Computed values

G0W0@ωB97X-D3(BJ)//ωB97X-D3(BJ) predicts that gaseous P(NH2)2 (name: diamidophosphorus) (remark: not checked against measurements) has a binding energy of occupied level 13 counted down from the HOMO, degenerate levels counted once of 27.9 eV.